rMS-RPBEl run on CuTa2O6 [P-1], (001) facet, film thickness 11.9 Å (remark: not the ground state) finished: E_vac − E_VBM = 5.10 eV
DFT-HSE06 run on Pb3SnSe3Te [Amm2], Na_Pb center (next to 4 Se and 2 Te), 1 of 12 replaced finished: calculated largest energy gap near the Fermi level = 0.424 eV, calculated highest occupied to lowest unoccupied eigenvalue gap = 0.000 eV
r2SCAN+SOC run on CdHg4SeTe4 [Imm2], (100) facet, film thickness 9.1 Å (remark: doubtful: it includes the strain energy of another functional's geometry) finished: surface energy per unit area = 0.17 J/m2
TASK run on VMoO5 [P4/n], In substituting for V, 1 in 4 finished: total spin magnetic moment of the cell = 2 Bohr magnetons, maximum local spin moment = 0.972 Bohr magnetons
rVV10 run on MnTa2S6 [C2/m] finished: magnetization M = 0.12 μB per atom
DFT-HSE06 run on Bi2S2Se [Immm], (100) surface, 12.2 Å film (remark: doubtful: the cells may differ in a second way, such as a distortion that only some of them made, so their differences needn't come from the stated change) finished: calculated band gap = 1.93 eV
HISS run on PdIn [C2/m], (100) surface, 17.7 Å film finished: calculated band gap = 0.00 eV [lab value: bulk PdIn (B2, Pm-3m): band gap 0 eV (a metal, no gap)]
DFT-PBEsol run on Sr2RuCuO6 [I4/m], (100) facet, film thickness 7.9 Å finished: electronic density of states near the Fermi level (within about 0.2 eV) = 0.389 states/eV per atom, spin polarisation in the vicinity of the Fermi level = -1.77 %
r2SCAN+D3(BJ)+SOC run on Ba4SiGe [R-3m], (10-10) facet, film thickness 9.6 Å (remark: doubtful: it includes the strain energy of another functional's geometry) finished: surface energy per unit area = 0.49 J/m2
DFT-HSE06 run on SrGeF, (11-20) film, about 8 Å thick (on the ordered crystal's own axes) finished: calculated minimum direct band gap = 0.781 eV
DFT (LDA) run on PdNi4Cu4 [I4/mmm], (110) surface, 10.7 Å film finished: electron work function = 5.23 eV
MACE-MPA-0 (machine-learned potential) run on RuIrO4 [I41md] finished: ΔE_f = -1.06 eV/atom